PBE run on CoFe2Mn [#12], uniaxial ε_[100] = -3.6%, ε⊥ = 0 (remark: doubtful) finished: strain energy per atom = 17.08 meV per atom